First-principles data

Crystal; Space group; Method; Result
RbTlPuCl6; P-31c; r2SCAN+rVV10; magnetisation 0.15 T
Rh4Pt5Cu; P4/mmm; DFT (r2SCAN); "magnetisation 0.038 T; spin polarisation at Fermi level 3 %"
Zr2Ni2Rh4B; I4/mmm; DFT (r2SCAN); "magnetisation 0.036 T; spin polarisation at Fermi level -58 %"
ZnCr3(SO4)6; R3; r2SCAN+U; "magnetisation 0.22 T; spin polarisation at Fermi level 100 %"
ScRu2In; Fm-3m; DFT (r2SCAN); "magnetisation 0.070 T; spin polarisation at Fermi level -19 %"
C4H4Br2CuN8O6; P21/c; r2SCAN+rVV10; magnetisation 0.041 T
VFe3Pt12; P4/mmm; DFT (r2SCAN); "magnetisation 0.30 T; spin polarisation at Fermi level 3 %"
RbCu2H3Se2O10; C2/m; r2SCAN+U; magnetisation 0.11 T
Cs2BaPu3O12; P-1; r2SCAN+U; magnetisation 0.071 T
Na2CuP4O12; C2/c; DFT (r2SCAN); magnetisation 0.048 T
Sr4Ca4CuCo7O24; Cm; r2SCAN+U; "magnetisation 0.50 T; spin polarisation at Fermi level 21 %"
Ni6Pt5; P1; DFT (r2SCAN); "magnetisation 0.57 T; spin polarisation at Fermi level -57 %"